H4PbNCl3 in No. 146
functional: SCAN+rVV10
E_form: -0.9 eV per atom

L12 TiCo3 in Pm-3m, -1.5% uniaxial strain along [111]
functional: PBEsol+SOC
magnetization M: 0.1 Bohr magnetons per atom

CuInSi2O6 in No. 146
functional: r2SCAN
remark: doubtful
directionally averaged hole effective mass (harmonic mean): 4.490 m0

TiP in No. 109
functional: r²SCAN+SOC
magnetization M: 0.4 Bohr magnetons per atom

V3Re2Al in No. 123
functional: r²SCAN+rVV10
volume per atom: 14 Å³ per atom

AlMo3 in No. 225
functional: EAM (force field)
remark: without LO-TO splitting
top zone-centre optical mode: 270 cm^-1

PTeF3 in Pmn21, at 8 GPa
functional: HSE06+D3
length of lattice vector a: 6.343 angstrom
length of lattice vector b: 5.917 angstrom
unit-cell edge length c: 4.291 angstrom
crystallographic density D_x: 4.445 g cm⁻³
average nearest-neighbor distance: 1.677 angstrom
average distance from the Te site to its first coordination shell: 2.215 angstrom

PSnF7 in No. 2
functional: B3LYP
calculated minimum vertical band gap: 6.762 eV

Ga2Al2BAs5 in No. 160, -1.2% uniaxial strain along [0001]
functional: PBEsol
volume per atom: 21 Å³ per atom

CePtSi in No. 194
functional: r2SCAN
E_form: -1.2 eV per atom

Ag4Pt in No. 166
functional: PBEsol
remark: without LO-TO splitting
top zone-centre optical mode: 179 cm^-1

CoFe in No. 12
functional: PBEsol+DMFT
calculated bandgap: 0.0 eV
observed: CoFe (phase not stated): band gap = 0 eV (metallic, no gap)

W2CoAl3 in R-3m, +3% biaxial strain in the (0001) plane, other dimensions held
functional: PET-OMAD-S (machine-learned potential)
total energy per atom referenced to zero strain: 34.36 meV per atom
half-trace of the in-plane stress tensor (compression negative): 13.73 GPa

Ag3CuIn2 in No. 38
functional: SevenNet-l3i5 (machine-learned potential)
remark: without LO-TO splitting
top zone-centre optical mode: 155 cm^-1

Sc2Si4O11 in No. 2, at 1.5 GPa
functional: LDA
remark: doubtful
directionally averaged hole effective mass (harmonic mean): 5.138 m0

Os5Sn2Si in No. 139
functional: HSE06
remark: doubtful: it includes the strain energy of another functional's geometry
E_form: 0.4 eV per atom